compound; space group; method; remark; excess enthalpy over a mechanical mixture of F-43m ZnO and F-43m LaO [meV/atom]
ZnLa3O4; P-43m; DFT-PBE; doubtful: the cell and its end members may not have kept one structure; -91.15